DFT results

We ran DFT-HSE06 on neutral V_Pd (site 1 of 5) in SnPd14Ti (P4/mmm, No. 123) (32 atoms per supercell) and found that its density of states within about 0.4 eV of the Fermi level is 0.675 states/eV per atom.

We ran DFT-PBEsol on Te substituting for S (site 3 of 3) in Cu3SbS4 (Pmn21) (1 in 16) and found that its density of states within about 0.4 eV of the Fermi level is 0.367 states/eV per atom.

We ran DFT-r2SCAN on Mg4IrRhSn2 (P-6m2) and found that its density of states within about 0.4 eV of the Fermi level is 0.380 states/eV per atom.

We ran r2SCAN-L on Sc_Ti in Pd2V5Ti (P-4m2, No. 115) (site fraction 1/4) and found that its density of states within about 0.4 eV of the Fermi level is 1.185 states/eV per atom.

When Se_Te (5-fold site) in La4Te7 (Cmm2, No. 35) (site fraction 1/21) is calculated with DFT-HSE06, the density of states within about 0.4 eV of the Fermi level is 0.127 states/eV per atom.

When Zn_Cu in Cu4AuEr (F-43m, No. 216) (doped with 25% zinc) is calculated with OFR2, the density of states within about 0.4 eV of the Fermi level is 0.923 states/eV per atom, the spin polarisation near the Fermi level is -54.42 %, the net spin moment of the cell is 2.76 μB and the largest spin moment on one atom is 2.696 μB.

We ran DFT-HSE06 on GaNb4Te6Se2 (Imm2, No. 44) and found that its density of states within about 0.4 eV of the Fermi level is 0.257 states/eV per atom.

When a neutral Mo vacancy in LiYMo3O8 (P3m1) (26-atom cell) is calculated with DFT-PBEsol, the density of states within about 0.4 eV of the Fermi level is 0.132 states/eV per atom.

When neutral V_Co in Al3Co2 (I4/mmm, No. 139) (25 atoms per supercell) is calculated with DFT-r2SCAN, the density of states within about 0.4 eV of the Fermi level is 0.283 states/eV per atom, the spin polarisation near the Fermi level is 21.18 %, the net spin moment of the cell is 2.8 μB and the largest spin moment on one atom is 0.898 μB.

When Ag4PtTi7 (C2/m, No. 12) is calculated with DFT-r2SCAN, the density of states within about 0.4 eV of the Fermi level is 0.876 states/eV per atom, the spin polarisation near the Fermi level is 16.85 % and the largest spin moment on one atom is 0.764 μB.

When Sb_Cu in CuPt7 (Fm-3m, No. 225) (site fraction 1/4) is calculated with DFT-r2SCAN (remark: doubtful), the density of states within about 0.4 eV of the Fermi level is 1.058 states/eV per atom.

We ran DFT-HSE06 on a neutral C vacancy (site 1 of 2) in Hf4C3O (Cmmm) (32-atom cell) and found that its density of states within about 0.4 eV of the Fermi level is 0.224 states/eV per atom.

We ran optB88-vdW on neutral V_C (site 4 of 6) in TiSi4TaC6 (P3m1, No. 156) (48 atoms per supercell) and found that its density of states within about 0.4 eV of the Fermi level is 0.225 states/eV per atom.

When neutral V_Ru in GaFe2Ru (F-43m, No. 216) (32 atoms per supercell) is calculated with DFT-r2SCAN, the density of states within about 0.4 eV of the Fermi level is 0.681 states/eV per atom, the spin polarisation near the Fermi level is -44.50 %, the net spin moment of the cell is 46.63 μB and the largest spin moment on one atom is 3.086 μB.

When a neutral S interstitial in MgSnS2 (Pmmm) (24-atom cell) is calculated with DFT-PBEsol, the density of states within about 0.4 eV of the Fermi level is 0.029 states/eV per atom.

We ran DFT-r2SCAN on Cr6HfP4 (P-6m2, No. 187) and found that its density of states within about 0.4 eV of the Fermi level is 0.951 states/eV per atom.